DFT results

| Crystal | Symmetry | Method | Volume magnetization μ_0M [T] | P(E_F) [%] |
|---|---|---|---|---|
| monoclinic FeGa₂Pd₈ | C2/m, No. 12 | r²SCAN | 0.28 | -30 |